DFT results

r2SCAN+D3(BJ) predicts that H₂S₃SeY₂ [Pm] (+1.5% strain along [010], no Poisson relaxation) has a mean nearest-neighbour distance of 2.051 angstrom, a minimum first-shell distance around Se of 2.755 angstrom and a largest Se–ligand distance in the first coordination shell of 2.896 angstrom.
r2SCAN meta-GGA gives HfNiTi [Fmmm] (same cell size and shape as TiTaNi) a mean nearest-neighbour distance of 2.538 angstrom and an average distance from the Hf site to its 15 nearest neighbors of 2.954 angstrom.